Q: What does r2SCAN ΔSCF on r2SCAN+rVV10 geometries give for a C atom (bonded to 3 H and In; one of 3 alike) of intact adsorbed InMe3 on Ir(111) slab with a p(2×2) array of O adatoms in threefold fcc positions (¼ monolayer) (at a coverage of 0.98/nm²) (remark: its lab check passed, but had no case like this; at best metastable, as a reacted form is lower)?
A: The core-level C 1s binding energy (from the Fermi level, calibrated to one measured line) is 281.88 eV.

Task: estimate the hybrid DFT (HSE06) result for the Sn-C pair (Sn_Si–C_i) in diamond cubic Si (lowest-energy configuration for each charge state).
Answer: change in formation energy at a hydrostatic volume change of -1.5% (charge -1, Fermi level at the valence band top) 166 meV, change in formation energy at a hydrostatic volume change of +1.5% (charge -1, Fermi level at the valence band top) -164 meV, change in formation energy at -1% strain under uniaxial stress along [110] in the most favourable orientation (charge -1, Fermi level at the valence band top) -146 meV and change in formation energy at +1% strain under uniaxial stress along [110] in the most favourable orientation (charge -1, Fermi level at the valence band top) -163 meV

Q: What does PBEsol ΔSCF on r2SCAN geometries give for the In-Mg pair (In_Zn–Mg_Zn) in wurtzite ZnO [P6_3mc] (charge +1, atom: O with 1 Mg at 1.99 Å, 2 Zn at 2.01 Å and 1 In at 2.06 Å, 2.0 Å from the defect) (remark: such values missed their lab check)?
A: The core-level O 1s binding-energy shift (relative to the perfect crystal) is 0.68 eV.

Task: estimate the rev-vdW-DF2 result for solid Ga2(OtBu)6 (molecular crystal, space group P-1, 1 formula unit per primitive cell, hypothetical packing copied from the In analogue, an ordered model of a disordered crystal).
Answer: mean Ga-O bond length 1.876 Å, shortest intermolecular H-H contact 2.27 Å, shortest intermolecular C-H contact 2.89 Å and shortest intermolecular C-C contact 3.75 Å

Task: estimate the HSE06 ΔSCF result for an O atom (bonded to 1 Si at 1.64 Å and 2 Hf at 2.08 to 2.35 Å; at the interface) in a stack of monoclinic HfO2(001) on amorphous SiO2 (remark: atoms' shifts narrowly missed their lab check; one small model of the interface).
Answer: core-level O 1s binding-energy shift (relative to the mean line inside the monoclinic HfO2) 1.19 eV

Task: estimate the DFT-PBEsol result for wz-AlN:Mg,Ta with 4.17% Mg and 2.08% Ta as percentages of all cation sites (single-domain, fully relaxed Al45Mg2TaN48 supercell, one special quasi-random structure) (remark: the same calculation in r2SCAN+rVV10 missed its lab check).
Answer: piezoelectric constant d33 7.2 pm/V, piezoelectric constant d31 -2.9 pm/V, piezoelectric constant d15 -3.2 pm/V and piezoelectric constant d33,f of a clamped film (along c) 5.23 pm/V

Q: What does r2SCAN+rVV10 give for WCl5 on fluorinated monoclinic HfO2(-111) with 18.3 F/nm² (0.76 intact molecules per nm²) (remark: the surface is metastable, as it has a lower form; a bond of the surface opens)?
A: The net Bader charge on the adsorbate is 0.16 e, the vacuum level shift on adsorption is -0.83 eV and the magnitude of the adsorbate's Hirshfeld spin moment is 0.97 μB.

Task: estimate the LAK on r2SCAN geometries result for an O atom (bonded to 2 In and 2 Zn; 3.32 Å from the defect) at an O vacancy (charge +2; the missing O was bonded to 1 Ga and 2 Zn; nearest metals Zn at 2.4 Å, Ga at 2.5 Å, Zn at 2.7 Å, Zn at 3.0 Å and Zn at 3.4 Å) in amorphous phase of In-Ga-Zn-O with 5:1:3 cation stoichiometry (remark: such values missed their lab check; a learned potential made the glass; includes a lasting rearrangement of the glass).
Answer: quadrupole coupling C_Q of ¹⁷O -2.27 MHz

Task: estimate the r2SCAN ΔSCF on r2SCAN+rVV10 geometries result for a C atom (in C2H6N; bonded to 3 H and N; one of 2 alike) of reacted W(NtBu)2(NMe2)2 (split into C10H24N3W (on Ru) and C2H6N (on Ru)) on clean Ru(0001) surface (at a coverage of 0.63/nm²) (remark: not checked against measurements; other products may be lower).
Answer: core-level C 1s binding-energy shift (relative to C bonded to 3 H and N in gaseous W(NtBu)2(NMe2)2, after adding the adsorbate-free surface's work function) -0.78 eV, initial-state part of the C 1s shift (relative to C bonded to 3 H and N in gaseous W(NtBu)2(NMe2)2, after adding the adsorbate-free surface's work function) 1.77 eV and final-state (screening) part of the C 1s shift (relative to C bonded to 3 H and N in gaseous W(NtBu)2(NMe2)2, after adding the adsorbate-free surface's work function) -2.55 eV

Q: What does r2SCAN+rVV10 give for a C atom (in a molecule with no bond to the surface; bonded to H, 2 C and Ru; one of 10 alike) of intact adsorbed RuCp2 on amorphous SiO2 with 4.1 OH per nm² (coverage 0.69 per nm²) (remark: one small patch, and a learned potential made the glass; the surface is metastable, as it has a lower form)?
A: The bond length C-H is 1.08 Å, the bond length C-C is 1.43 Å, the bond length C-Ru is 2.18 Å and the height above the adsorbate-free surface's top heavy atom is 3.3 Å.

Task: estimate the r2SCAN+rVV10 result for AlN (wurtzite), Er content 41.7% of cation sites (single-domain, fully relaxed Al28Er20N48 supercell, one special quasi-random structure) (remark: not checked against measurements).
Answer: elastic constant C11 243 GPa, elastic constant C12 129 GPa, elastic constant C13 126 GPa, elastic constant C33 200 GPa and elastic constant C44 75 GPa

Q: What does DFT (r2SCAN) give for Sn interstitial in hydrogenated amorphous silicon nitride (a-SiN:H, 20 at.% H) (in charge state +4, EF = (E_VBM + E_CBM)/2, averaged over the most favourable site per cell) (remark: not checked against measurements; the glass is a bond-switching model; the guest binds to a flaw of the glass in some cells)?
A: The solution energy (against bulk Sn) is 7.98 eV and the solution energy (against a free Sn atom) is 4.85 eV.

Task: estimate the hybrid DFT (HSE06) result for an O vacancy (charge +1; the missing O was bonded to 1 In, 1 Ga and 2 Zn; nearest metals Ga at 1.8 Å, Zn at 2.1 Å, In at 2.3 Å, Zn at 2.7 Å and Ga at 3.5 Å) in melt-quenched amorphous InGaZnO4 (quench rate 270 K/ps) (remark: not checked against measurements; a learned potential made the glass; it may ionize in a larger cell).
Answer: energy relative to the mean of the two neighbouring charge states (positive if this form is never stable) 0.78 eV

Task: estimate the rev-vdW-DF2 result for CH3C(CH2)NH2(ads) on NiAl(110) with Al/Ni termination.
Answer: zero-point energy change on adsorption 0.05 eV, net Bader charge on the adsorbate -0.07 e, work function change on adsorption (one adsorbate per 0.94 nm²) -1.04 eV and highest harmonic wavenumber of the adsorbate 3405 cm-1

Q: What does scalar-relativistic PBE0 give for the isolated neutral O–Cl diatomic system (lowest-energy electronic solution found, vs. two non-interacting atoms) (remark: not checked against measurements)?
A: The interaction energy (0.35 Å apart) is 907.0 eV, the interaction energy (0.4 Å apart) is 650.7 eV, the interaction energy (0.45 Å apart) is 484.4 eV, the interaction energy (0.5 Å apart) is 371.7 eV, the interaction energy (0.6 Å apart) is 224.5 eV and the interaction energy (0.7 Å apart) is 126.2 eV.

Task: estimate the r2SCAN+rVV10 result for a surface Mo atom (bonded to 10 Mo, and to Si of the adsorbate; 0.1 Å above the adsorbate-free surface's top heavy atom) beside the adsorbed product of the step SiH2Cl2 → SiH2Cl* + Cl* on clean Mo(110) surface (at a coverage of 0.89/nm²) (remark: the product may have lower forms).
Answer: shortest bond length Mo-Mo 2.69 Å, longest bond length Mo-Mo 3.17 Å and bond length Mo-Si (to the adsorbate) 2.56 Å